When In-Ga-Zn oxide (amorphous, 1:1:2 metal atomic ratio) (defect-free, quenched sample 6) is calculated with r²SCAN ΔSCF (remark: such values missed their lab check; a learned potential made the glass), the shift of the mean ΔBE (O 1s − In 3d) from its value in crystalline In2O3 is 0.10 eV, the Δ[E_B(O 1s) − E_B(Ga 2p)] (mean binding energies, relative to crystalline β-Ga2O3) is -0.34 eV and the shift of the mean ΔBE (O 1s − Zn 2p) from its value in crystalline ZnO is -0.39 eV.
When an O atom (bonded to 4 In at 2.10 to 2.22 Å) in amorphous-phase In2O3 (defect-free, quenched sample 2) is calculated with LAK on r²SCAN geometries (remark: such values missed their lab check; a learned potential made the glass), the ¹⁷O C_Q is -0.76 MHz.
We ran r²SCAN+rVV10 on rock-salt SrO (stress-free, space group Fm-3m, pseudocubic axes a ≤ b ≤ c) (remark: not checked against measurements; from finite fields, so perhaps 2-3% low) and found that its ion-clamped dielectric constant in the a direction is 3.51, its ε^∞_bb is 3.51 and its ε^∞_cc is 3.51.
We ran r²SCAN on HSE06 geometries on Ag on Si's site next to interstitial H in diamond cubic Si in Fd-3m (charge -1, spin 1/2, about Cs symmetry) (remark: not fully relaxed) and found that its total spin population on the Ag atoms is 0.15 electrons, its total spin population on the H atoms is 0.02 electrons and its total spin population on the Si atoms is 0.83 electrons.
We ran r²SCAN+rVV10 on Sc substituting for Ga paired with an N vacancy at the 180° domain wall on (21-30) in wurtzite GaN (an IDB* with a kink every 2½ cells, whose step moves those kinks, charge +1, defect at (0.333, 0.667, 0) and (0.333, 0.667, -0.5) of the non-polar parent's cell, one defect per 87 Å² of wall) and found that its min. Sc bond length (most stable DW site) is 2.03 Å, its Q_B(Sc), lowest-energy site at the wall is 1.88 e, its d_min(Sc) in the preferred domain is 2.03 Å and its Bader charge of Sc in its preferred domain is 1.83 e.
When the gas-phase reaction SiH3(NSi2H6) → SiH2 + disilazane (NSi2H6: disilylamido) is calculated with CCSD(T)//PBE0-D3(BJ) (remark: not checked against measurements), the reaction enthalpy at 298 K is 283.8 kJ/mol.
We ran rev-vdW-DF2 on CH adsorbed on Ru/Si-terminated CsCl-type RuSi(110) and found that its nearest-neighbour C_ads–Si_surf distance is 1.82 Å, its nearest-neighbour C_ads–Ru_surf distance is 2.08 Å and its C–H bond length in the adsorbate is 1.10 Å.
We ran HSE06 on r²SCAN geometries on a Zn atom (bonded to 4 O; to 5 O without the defect; 3.33 Å from the defect) at an O vacancy (charge +2; the missing O was bonded to 4 Zn; nearest metals Zn at 2.0 Å, Zn at 2.1 Å, Zn at 2.2 Å, Zn at 2.8 Å and Zn at 3.3 Å) in amorphous In-Ga-Zn oxide (In:Ga:Zn = 1:1:4) (remark: such values missed their lab check; a learned potential made the glass) and found that its ⁶⁷Zn NQCC (C_Q) is 45.2 MHz.